In2PAs (P3m1)
functional: GFN1-xTB (tight binding)
volume: 27.2 Å³/atom

Be4Se3S5 (P1)
functional: HSE06@PBE
calculated smallest direct gap: 1.678 eV